Computed values

When NaCdAs (space group Pnma) is calculated with r²SCAN+rVV10, the D$_{calc}$ is 5.23 g/cm³, the energy relative to competing phases is -111 meV per atom and the cohesive energy (E$_{coh}$) is 2.34 eV per atom. We ran r²SCAN on LuIrGe (space group Pnma) and found that its D$_{calc}$ is 13.70 g/cm³, its energy relative to competing phases is -45 meV per atom, its cohesive energy (E$_{coh}$) is 6.13 eV per atom and its DOS at the Fermi level is 0.28 per eV per atom. We ran r²SCAN+rVV10 on Cd(OH)Br (space group C2/m) and found that its D$_{calc}$ is 5.16 g/cm³, its energy relative to competing phases is -21 meV per atom and its cohesive energy (E$_{coh}$) is 3.17 eV per atom. When LiCl$_{3}$ (space group Pnma) is calculated with r²SCAN+rVV10, the D$_{calc}$ is 1.84 g/cm³, the energy relative to competing phases is 63 meV per atom and the cohesive energy (E$_{coh}$) is 2.49 eV per atom. When S$_{3}$O$_{8}$ (space group P1) is calculated with r²SCAN+rVV10, the D$_{calc}$ is 2.30 g/cm³, the energy relative to competing phases is 19 meV per atom and the cohesive energy (E$_{coh}$) is 4.03 eV per atom. When YPtBi (space group F$\bar{4}$3m) is calculated with r²SCAN, the D$_{calc}$ is 10.87 g/cm³, the energy relative to competing phases is -173 meV per atom, the cohesive energy (E$_{coh}$) is 5.20 eV per atom and the DOS at the Fermi level is 0.01 per eV per atom. When Ba$_{2}$TaSbO$_{6}$ (space group R3) is calculated with r²SCAN, the D$_{calc}$ is 6.91 g/cm³, the energy relative to competing phases is 110 meV per atom and the cohesive energy (E$_{coh}$) is 5.90 eV per atom. We ran r²SCAN on ReGa$_{3}$ (space group P4$_{2}$/mnm) and found that its D$_{calc}$ is 8.92 g/cm³, its cohesive energy (E$_{coh}$) is 4.11 eV per atom and its DOS at the Fermi level is 0.526 per eV per atom. We ran r²SCAN+rVV10 on Sr$_{2}$H$_{2}$IBr (space group P2$_{1}$/m) and found that its D$_{calc}$ is 4.52 g/cm³, its energy relative to competing phases is 12 meV per atom and its cohesive energy (E$_{coh}$) is 3.41 eV per atom. We ran r²SCAN on Ir$_{2}$FeGa (space group Fm$\bar{3}$m) and found that its D$_{calc}$ is 15.47 g/cm³, its energy relative to competing phases is -23 meV per atom, its cohesive energy (E$_{coh}$) is 5.79 eV per atom and its DOS at the Fermi level is 0.52 per eV per atom. When Cs2S (space group P-3m1) is calculated with r²SCAN+rVV10, the D$_{calc}$ is 3.75 g/cm³, the energy relative to competing phases is 130 meV per atom and the cohesive energy (E$_{coh}$) is 2.69 eV per atom. Experiment gives Cs2S (Pnma) a density of 4.19 g/cm³ (direct density measurement) and a cohesive energy of 191 kcal/mol (298 K). We ran r²SCAN on LiSbO$_{3}$ (space group R3c) and found that its D$_{calc}$ is 5.74 g/cm³, its energy relative to competing phases is 20 meV per atom and its cohesive energy (E$_{coh}$) is 4.36 eV per atom. When HfOBr2 (space group Imm2) is calculated with r²SCAN+rVV10, the D$_{calc}$ is 6.04 g/cm³ and the cohesive energy (E$_{coh}$) is 5.39 eV per atom. We ran r²SCAN on LuRuCH (space group Pmmm) and found that its D$_{calc}$ is 10.17 g/cm³, its energy relative to competing phases is 93 meV per atom, its cohesive energy (E$_{coh}$) is 5.51 eV per atom and its DOS at the Fermi level is 0.33 per eV per atom. We ran r²SCAN on Ca$_{3}$Ga$_{2}$Ti$_{3}$O$_{12}$ (space group Ia$\bar{3}$d) and found that its D$_{calc}$ is 4.10 g/cm³, its energy relative to competing phases is 26 meV per atom and its cohesive energy (E$_{coh}$) is 6.08 eV per atom. We ran optB86b-vdW on TlCl (space group Pm-3m) and found that its D$_{calc}$ is 7.18 g/cm³ and its energy relative to competing phases is -195 meV per atom. In the lab, it shows a density of 7 g/cm³ (CsCl type (B2)). We ran r²SCAN on WRhPt (space group Pnma) and found that its D$_{calc}$ is 18.11 g/cm³, its energy relative to competing phases is -13 meV per atom, its cohesive energy (E$_{coh}$) is 6.67 eV per atom and its DOS at the Fermi level is 0.51 per eV per atom. When WMoC2 (space group P-6m2) is calculated with r²SCAN, the D$_{calc}$ is 12.15 g/cm³, the energy relative to competing phases is 2 meV per atom, the cohesive energy (E$_{coh}$) is 7.37 eV per atom and the DOS at the Fermi level is 0.17 per eV per atom. When Na$_{5}$SnSb (space group R3m) is calculated with GGA-PBE, the D$_{calc}$ is 3.05 g/cm³, the energy relative to competing phases is 99 meV per atom, the cohesive energy (E$_{coh}$) is 1.85 eV per atom and the DOS at the Fermi level is 0.40 per eV per atom. When Ge$_{7}$Sb$_{2}$Se$_{10}$ (space group R$\bar{3}$m) is calculated with rev-vdW-DF2, the D$_{calc}$ is 5.35 g/cm³ and the DOS at the Fermi level is 0.01 per eV per atom. When BiTa$_{2}$TeSe$_{3}$ (space group R3m) is calculated with r²SCAN+rVV10, the D$_{calc}$ is 9.19 g/cm³, the energy relative to competing phases is 37 meV per atom, the cohesive energy (E$_{coh}$) is 4.93 eV per atom and the DOS at the Fermi level is 0.47 per eV per atom. When HfSeI (space group P4$_{2}$/mmc) is calculated with r²SCAN+rVV10, the D$_{calc}$ is 7.83 g/cm³, the energy relative to competing phases is 17 meV per atom, the cohesive energy (E$_{coh}$) is 4.87 eV per atom and the DOS at the Fermi level is 0.40 per eV per atom. We ran r²SCAN on MgTi$_{5}$Sb$_{2}$O$_{16}$ (space group Cmmm) and found that its D$_{calc}$ is 4.92 g/cm³ and its energy relative to competing phases is 21 meV per atom. When Co3SiP5 (space group Pmn21) is calculated with r²SCAN, the D$_{calc}$ is 5.14 g/cm³, the energy relative to competing phases is 81 meV per atom, the cohesive energy (E$_{coh}$) is 4.40 eV per atom and the DOS at the Fermi level is 0.33 per eV per atom.